DFT results

crystal	space group	functional	V/N [A^3/atom]
Ni2CuGa4	I4/mmm	LDA	13.1
PtRh2Zn	Cmmm	PBEsol	13.8
La2S2Te	Immm	PBEsol	34.8
Fr2KLaI6	Fm-3m	r2SCAN+D3(BJ)	53.1